DFT results

| formula | symmetry | case | functional | remark | result |
|---|---|---|---|---|---|
| wurtzite AlN with In on 50% of the cation sites | - | stress-free, one quasi-random Al24In24N48 cell | PBEsol | - | piezoelectrically stiffened longitudinal sound velocity along the c axis 7.40 km s⁻¹ |
| HfF4(100) facet | - | ligand transfer F* + BCl3 → Cl* + BFCl2, which hands Cl to a top Hf atom (originally bonded to 6 F), 1.52 nm² slab cell | RPBE//r²SCAN+rVV10 | not checked against measurements | adsorption energy E_ads prior to reaction, with negative values for exothermic adsorption 0.53 eV; energy change of reaction, separated reactants to products after desorption -0.18 eV; reaction energy from the separated reactants to the adsorbed products, before desorption 0.61 eV; desorption energy of the product molecule -0.79 eV |
| rutile-type TiO2 with 1 substitutional Mg on the Ti sublattice and 1 vacancy on the O sublattice per 8-formula-unit cell | - | lowest-energy config. found, fully strained (101) epi film on RuO2, SG P1, ideal rutile a, b, c axes | r²SCAN+rVV10 | not checked against measurements; for one orientation of the dopants | unit cell parameter a 4.611 angstrom; lattice constant b 4.466 angstrom; unit-cell dimension c 2.997 angstrom; cell volume divided by the number of formula units 30.85 Å^3; maximum deviation of the cell angles from 90° 1.4 degrees |
| a-InZnO (In:Zn = 2:1) | - | H atom (neighbours Zn at 1.80 Å (which has 4 O), In at 2.29 Å (5 O), In at 2.41 Å (4 O); nearest O at 2.33 and 2.47 Å) with the most spin in its sphere at an O vacancy holding two H (charge +1; as two H on metals; the missing O was bonded to 3 In and 1 Zn; nearest metals In at 2.2 Å, In at 2.2 Å, In at 2.5 Å, Zn at 2.6 Å and In at 3.3 Å) | r2SCAN | a learned potential made the glass; the structure isn't a minimum in HSE06; this form is never the stable one in HSE06 | isotropic hyperfine coupling a_iso(¹H) 794 MHz; ¹H hyperfine interaction along the principal axis of weakest coupling 792 MHz; ¹H A-tensor principal value (middle by absolute value) 794 MHz; largest-magnitude eigenvalue of the ¹H hyperfine matrix 796 MHz |
| gaseous bis(1-dimethylamino-2-methyl-2-propoxo)germanium (Ge(dmamp)2) | - | C atom (bonded to 3 H and N; the lower in binding energy of 2 such; one of 2 alike), free molecule | PBEsol ΔSCF on r²SCAN+rVV10 geometries | - | vacuum-referenced C 1s core-level binding energy calibrated against one experimental peak 290.84 eV; XPS chemical shift of C 1s vs. C bonded to 4 H in CH4(g) 0.00 eV |
| MeNH2 adsorbed on α-cristobalite SiO2(101) with 2.4 OSiMe3 and 2.4 OH per nm² | - | coverage 0.61 per nm², intact | rev-vdW-DF2//r²SCAN+rVV10 | not checked against measurements; distant slab atoms move, so it may depend on the cell's size; one of several forms of this termination | adsorption energy E_ads (negative = exothermic) -0.80 eV |
| gas-phase reaction ScCl2(NEtMe) → ScCl2 + NEtMe | - | - | a collision-limit estimate on CCSD(T)//PBE0-D3(BJ) | not checked against measurements | log10 of the upper limit to the high-pressure-limit rate constant (s⁻¹) at 200 °C -23.6; log10 of the upper limit to the high-pressure-limit rate constant (s⁻¹) at 300 °C -16.1; log10 of the upper limit to the high-pressure-limit rate constant (s⁻¹) at 400 °C -10.9 |
| Al2O3 on Al0.25Ga0.75N(0001) | - | Ga atom (bonded to 2 N at 1.84 to 1.85 Å and 1 O at 1.92 Å; 1.9 Å from the defect's centre; 1.5 Å into the Al0.25Ga0.75N from the interface at the Ga face (0001) of Al0.25Ga0.75N) at an N vacancy (charge +3; 1.5 Å into the Al0.25Ga0.75N from the interface at the Ga face (0001) of Al0.25Ga0.75N) in a stack | HSE06 ΔSCF | atoms' shifts narrowly missed their lab check; one small model of the interface; the glass has partly ordered; includes a wider rearrangement of the stack; atoms move off their sites; not converged with the cell's size | Ga 2p core-level shift (CLS) referenced to the same atom in the defect-free cell 1.97 eV |
| OH/H2O-terminated GaN(0001) (3:1, one adsorbate on each top Ga atom) | - | surface N atom (bonded to 4 Ga; 2.5 Å below the surface's top heavy atom; one of 12 alike) | PBEsol ΔSCF on r²SCAN+rVV10 geometries | its lab check passed, but had no case like this; the slab has an unscreened polarization field; the surface is metastable, as it has a lower form | vacuum-referenced N 1s core-level binding energy calibrated against one experimental peak 402.40 eV |
| vacant Sn site in a free-standing single puckered layer of SnS | - | - | rev-vdW-DF2 | such values missed their lab check | (0/-2) transition level above the valence band 0.61 eV; (0/-2) transition level below the conduction band 0.90 eV; ε(0/-2) vs. vacuum -4.18 eV |
| reaction of OH⁻(aq) with the silicon nitride model cage Si4(NH)6 that breaks the Si–N bond of Si(OH)-NH at one corner (remaining corners terminated with H) | - | plus 3 explicit H2O, etchant conc. 1 M, proceeding associatively | PBE0-D3(BJ)/SMD//B3LYP-D4 | this method missed its lab check | Gibbs free energy of the reactant complex relative to the separated reactants at 25 °C -13.9 kJ mol⁻¹; first transition-state free energy with respect to infinitely separated reactants (silicon–oxygen bond formation and hydrogen transfer, 25 °C) 49.6 kJ mol⁻¹; G(adduct intermediate) − G(separated reactants) at 25 °C 22.2 kJ mol⁻¹; ΔG(TS2, Si–N cleavage + 2 H transfers) vs. separated reactants at 25 °C 30.8 kJ mol⁻¹; relative free energy of the product complex (PC) at 25 °C, with the sum of the isolated reactants set to zero -97.5 kJ mol⁻¹ |
| dissociation of adsorbed AlBr into adsorbed Al and Br on Mo(110) | - | - | r²SCAN+rVV10//rev-vdW-DF2 | this method puts whole depositions too far uphill | surface reaction energy ΔE, each adsorbate in its own cell -0.56 eV |
| second transition state in the aqueous cleavage of the Si-Si bond of SiH2(OH)-SiH2CH3 (a cluster model of carbon-doped silicon) by HF | - | 3 further explicit waters, etchant at 1 mol/L, associative path; at this point: Si-Si breaks and H transfer | B3LYP-D4/C-PCM | - | Si–Si_LG distance (LG: leaving group) 3.012 angstrom; imaginary frequency magnitude 118 cm^-1 |
| gas-phase reaction Ru(EtCp)Me(CO)2 + H2 → RuHMe(CO)2 + EtCpH | - | - | ωB97M-V//PBE0-D3(BJ) | not checked against measurements | reaction enthalpy ΔHr at T = 298 K 228.6 kJ mol⁻¹; ΔGr at 298 K and 1 bar 200 kJ mol⁻¹; ΔGr at 500 K and 1 bar 181 kJ mol⁻¹; ΔGr at 700 K and 1 bar 164 kJ mol⁻¹ |
| an O vacancy near the interface of amorphous HfO2 on amorphous InGaZnO4 | - | 0.1 Å into the amorphous InGaZnO4 from interface 2, total charge +1, reaction: H in the O vacancy → the vacancy + H on a nearby anion | HSE06 + transition-state theory with a kT/h prefactor | one path at one site in one model; the products have a lower arrangement; not checked against measurements | log10 of the backward rate constant in s⁻¹, including ZPE correction, at 125 °C 10.2; log10 of the backward rate constant in s⁻¹, including ZPE correction, at 400 °C 11.5 |
| β-Si3N4(0001) covered with NH2 (6.0 nm⁻²) and NH (6.0 nm⁻²) | - | band of the antisymmetric N-H stretch of weakly hydrogen-bonded NH2 bonded to Si (3 modes per cell) at the reacting site after the step N-H* + SiMe3(NMe2) → N-SiMe2(NMe2)* + CH4, 1.5 nm² per periodic cell | PBEsol | not checked against measurements; the product may have lower forms; rough, from few k-points | IR intensity per cell summed over both in-plane directions 270 km/mol |
| gaseous Mo(MeCp)(NO) | - | name: (methylcyclopentadienyl)(nitrosyl)molybdenum | r²SCAN-D4//ωB97X-D3(BJ) | a ground state's spin is unsure | triplet-to-singlet electronic energy change 0.08 eV; change in electronic energy from triplet to quintet 0.45 eV |
| NiAl | Pm-3m | step along [010] on the Al-ended (100) surface, unreconstructed, one layer high, from the vicinal (401) surface with terraces 11.4 Å wide, second lowest-energy edge termination in PBEsol at midway chemical potentials, whose least coordinated atom is Al with 6 neighbours, with 0.5 more Al atoms per period than the crystal and its terraces would have | RPBE on rescaled PBEsol geometries | the same calculation in r2SCAN+rVV10 missed its lab check; may include a rearrangement that the flat terrace's cell can't make; the unreconstructed terrace may be unstable against steps | formation energy per step period at the center of the chemical potential range bounded by the pure elements 434 meV; step line energy at the midpoint of the chemical potential range bounded by the pure elements 148.7 meV/Å; E_step per period (Ni-rich, μ_Ni = μ of pure Ni) 756 meV; E_step per period (Al-rich, μ_Al = μ of pure Al) 111 meV |
| the reaction TaNI4* → TaNI3* + I* on N-terminated ε-TaN(10-11) | - | - | rev-vdW-DF2 | this method missed its lab check | forward barrier Ea,fwd, referenced to the adsorbed reactant 0.01 eV |
| tetragonal (P42/nmc) Hf0.5Zr0.5O2 with Sr on 3.12% of the cation sites and compensating vacancies on 1.56% of the O sites | - | clamped to the polar phase's (111) plane at +3% biaxial strain, in its own lowest orientation, one quasi-random Zr16Hf15SrO63 cell | PBEsol | the same calculation in r2SCAN+rVV10 missed its lab check; the tetragonal cell is distorted, and is tetragonal only on average | direction-averaged clamped-strain static permittivity 27.5; clamped out-of-plane static dielectric constant, with the fourfold axis tilted about 55° from the normal 27.3; lowest principal static dielectric constant at constant strain 19.5; intermediate principal static dielectric constant at constant strain 29.1; highest principal static relative permittivity at constant strain 34.0 |
| elementary step CH2OH* → CH2* + OH* on θ-CuAl2(001) with Al termination | - | - | harmonic transition-state theory on rev-vdW-DF2 | this method missed its lab check on barriers | log10(k1/s⁻¹), forward step, T = 200 °C 8.4; log10(k1/s⁻¹), forward step, T = 300 °C 9.4; log10(k1/s⁻¹), forward step, T = 400 °C 10.0; base-10 logarithm of the per-site reverse rate constant in s⁻¹ at 300 °C and unit coverages -8.8 |
| wurtzite AlN | P63mc | Mo migration by the interstitial mechanism, path: the lowest for long-range travel within one plane, charge +2 | HSE06 | the supercell may bias an open shell's anisotropy; not checked against measurements | slope of migration energy vs. tensile biaxial strain in the (001) plane 71 meV/%; lower limit over orientations of the slope of hopping barrier versus tensile strain, uniaxial loading along [100] -26 meV/%; max. dE_m/dε over orientations (uniaxial stress ∥ [100], tensile ε > 0) 52 meV/% |
| the reaction W((CH3)3CN)(N(CH3)2)* → W((CH3)3CN)* + N(CH3)2* on Si-terminated tetragonal WSi2(112) | - | - | rev-vdW-DF2 | this method missed its lab check | forward barrier Ea,fwd, referenced to the adsorbed reactant 0.53 eV |
| hydrogen interstitial defect in a-In-Ga-O, In/Ga = 1/1 | - | number of atoms: 180, sample index: 1 | r2SCAN | a learned potential made the glass; the activation energy is too high, to judge by measurements | long-range migration enthalpy Em from the ground-state site, q = +1 1.40 eV |